Simulation summary

TM run on alpha-V2O5, Fe on the vanadium site, 1 in 8 finished: total magnetic moment per cell = 3 μB, maximum local spin moment = 1.912 μB
r2SCAN+D3(BJ)-ATM run on FrLiZnPo2(100) [I-4m2], 6.8 Å film finished: calculated minimum direct band gap = 1.056 eV
r2SCAN+D3(BJ)-ATM run on Cd3Zn2Te5 [Cm] finished: formation energy from the elements = -0.53 eV atom⁻¹
r2SCAN run on Pt9Pd2Au [P4/mmm], neutral Pd-on-Pt antisite (site 2 of 4), 24-atom cell finished: mean outward NN displacement Δr around the defect = -0.001 Å, maximum atomic displacement in the host lattice = 0.018 Å
vdW-DF-C09 run on Mg3La [P63/mmc] finished: calculated band-gap energy = 0.00 eV; vs measured: Mg3La (Fm-3m): band gap 0 eV (a metal, no gap)
r2SCAN run on BaSrMg4 [F-43m], neutral Mg vacancy, 24-atom cell finished: mean outward NN displacement Δr around the defect = 0.055 Å, maximum atomic displacement in the host lattice = 0.075 Å
r2SCAN run on BaNb7O9 [P4/mmm], Cd substituting for Nb (site 3 of 3), 7.14% Cd finished: unit-cell parameter a = 4.204 Å, length of lattice vector c = 12.55 Å, ⟨d⟩ from the doped site to its 4 NNs = 2.341 Å, atomic volume change ΔΩ/Ω_0 = 1.037 %
PET-MAD-S 1.6 (machine-learned potential) run on Ba3Zn4Ge2(110) [C2/m], 4.1 Å film finished: E_surf = 0.56 J/m2
TASK run on K2NiF4-type Sr2TiO4, Lu on the Sr site, 1 in 10 (remark: doubtful) finished: total magnetic moment per cell = 0.111 μB, maximum local spin moment = 0.024 μB
SevenNet-l3i5 (machine-learned potential) run on YRuSn3 [I4mm] (remark: doubtful: it relaxed to a cell whose proportions differ from the given one's by over 8%; without LO-TO splitting) finished: highest phonon wavenumber at q = 0 (without LO–TO splitting) = 246 cm⁻¹
PBEsol run on Zr2MoGe2 [P4/mbm], Ti substituting for Zr, 1 in 12 finished: substitutional energy = 0.51 eV
r2SCAN run on Ti2NbAl5 [I4/mmm], In on the Al site (next to 8 Al and 4 Nb), 1 in 25 finished: density of states within about 0.4 eV of the Fermi energy = 0.549 states/eV per atom
r2SCAN+D3(BJ)-ATM+SOC run on BaIrGa2(10-10) [P63/mmc], 11.1 Å film finished: electron work function = 3.12 eV
r2SCAN run on YZnRhGe2 [I-4m2], neutral Y vacancy, 25-atom cell finished: mean outward NN displacement Δr around the defect = -0.004 Å, maximum atomic displacement in the host lattice = 0.069 Å
MACE-MPA-0 (machine-learned potential) run on MgCd2Zn4O7 [Cm], neutral O self-interstitial, 42-atom cell, from the pure elements (remark: doubtful) finished: defect formation enthalpy ΔH_f = 0.91 eV
HSE06 run on NaFeP [P4/nmm] (remark: doubtful: it includes the strain energy of another functional's geometry) finished: formation energy from the elements = -0.05 eV atom⁻¹
TPSS run on Pd8Te7Cl [P-3m1], far pair finished: density of states within about 0.4 eV of the Fermi energy = 0.536 states/eV per atom
r2SCAN run on In2AlPAs2 [Pm] finished: calculated band-gap energy = 0.92 eV
r2SCAN run on TiW4Si10 [I4/mmm], Cr on the W site (site 1 of 2), 12.5% Cr finished: density of states within about 0.4 eV of the Fermi energy = 0.193 states/eV per atom
PBEsol run on ZrCuAl [P-62m] finished: elastic stiffness constant C33 = 189.3 GPa, elastic stiffness constant C44 = 106.9 GPa, Poisson's ratio (Voigt–Reuss–Hill average) = 0.266, v_L (polycrystal) = 6.107 km s⁻¹, polycrystalline shear wave velocity = 3.450 km s⁻¹, elastic-constant Debye temperature T_D = 451.6 K
MACE-MPA-0 (machine-learned potential) run on Ba3Ag2Sn2 [C2/m] finished: formation energy from the elements = -0.50 eV atom⁻¹
PBEsol run on MgTi3O6, thin (11-20)-oriented layer, about 8 Å thick (on the ordered crystal's own axes), with Se for the outermost O finished: electron affinity χ = 4.92 eV
HISS run on Sc4ZrZn(110) [P4/mmm], 9.1 Å film finished: density of states within about 0.2 eV of the Fermi energy = 0.774 states/eV per atom
PBEsol run on SrAu2AgZn2(10-10) [P-3m1], 15.4 Å film finished: density of states within about 0.2 eV of the Fermi energy = 0.374 states/eV per atom